- Zn2Ga3Al6 in No. 166, V(Ga)× defect (site 1 of 2), 44-atom cell, chemical potentials of the pure elements: vdW-DF2 (remark: doubtful: it includes the strain energy of another functional's geometry) ΔEf -0.9 eV
- ScRh3C in No. 221, O(i)× defect, 35-atom cell, chemical potentials of the pure elements: r²SCAN+D3(BJ)-ATM ΔEf -1.4 eV